r²SCAN+rVV10 gives the reaction MoO2Br* + H2 → MoHOBr(OH)* on amorphous SiO2 (4.1 OH per nm²) that has undergone O-H* + MoO2Br2 → O-MoO2Br* + HBr (1.45 nm² of surface per supercell) (remark: one patch of a glass that a learned potential made; the slab has a lower form) a dTS(H–O) of the bond formed in the reaction of 1.25 Å, a dTS(Mo–H) of the bond formed in the reaction of 1.86 Å, a H-H separation in the transition state, bond broken in the reaction of 1.08 Å and a lower bound on the magnitude of the imaginary vibrational frequency at the transition state of 1530 cm^-1.